First-principles data

Formula & Space group & System & Method & Result \\
\hline
cubic Mg1 O1 & Fm-3m & pair made of Li substituting for Mg and Al substituting for Mg & DFT-HSE06 & trap level E$_t$ − E$_v$ (+/0) 0.06 eV; trap depth E$_c$ − E$_t$ (+/0) 6.48 eV \\
hexagonal As1 O4 Tl3 & P6$_3$ & (10-10) facet, Tl-terminated, with O and Tl beneath, from the bulk band edges & DFT-r2SCAN & CBM depth below vacuum 2.65 eV \\